Simulation summary

1. CaMo6S8 (space group #148): DFT (PBEsol) density of states within about 0.4 eV of the Fermi energy 0.517 states/eV per atom
2. Rb2KOCl (space group Cmcm), (100) surface, 8.2 Å film: HSE03 E_vac − E_CBM 1.22 eV
3. SrPd4Bi2, (001) film, about 11 Å thick (on the ordered crystal's own axes), with Sb for the outermost Bi: HSE03 density of states within about 0.2 eV of the Fermi energy 0.464 states/eV per atom
4. Al6P5Sb (space group C2), (100) surface, 5.9 Å film: r2SCAN meta-GGA surface energy γ 1.05 J m-2
5. Fe2Co3Pt3Ni4 (space group #2): DFT (PBEsol) E_f -0.06 eV per atom
6. Sc3AlN2 (space group #194): DFT (PBEsol) density of states within about 0.4 eV of the Fermi energy 0.385 states/eV per atom
7. LiMg2ScTe4 (space group #42): r2SCAN meta-GGA calculated energy band gap 2.51 eV
8. ruthenium monophosphide (space group #12): PET-OMat-S (machine-learned potential) V/N 13.9 Å³ per atom
9. Li3NdBi2 (10-10) (space group #164), slab thickness = 4.0 Å: PBEsol+SOC density of states within about 0.2 eV of the Fermi energy 1.284 states/eV per atom, largest atomic spin magnetic moment 3.162 μ_B, maximum absolute m_orb over all atomic sites 2.846 μ_B
10. Sc5ZrIn4 (space group P4/mmm): SevenNet-l3i5 (machine-learned potential) (remark: doubtful: it relaxed to a cell whose proportions differ from the given one's by over 8%) E_f -0.37 eV per atom
11. NbPd2 (space group #139): MACE-MPA-0 (machine-learned potential) V/N 16.5 Å³ per atom
12. Ni7B3 (space group P63mc), neutral Ni vacancy (site 1 of 3), 40-atom cell: HSEsol density of states within about 0.4 eV of the Fermi energy 0.326 states/eV per atom